First-principles data

atomic F adsorbed on Al-terminated Al3Ta(110) precovered with 2.9 I per nm² (1.4 nm² cell) was studied in rev-vdW-DF2, where its shortest F–Al bond length between adsorbate and surface equals 1.89 Å.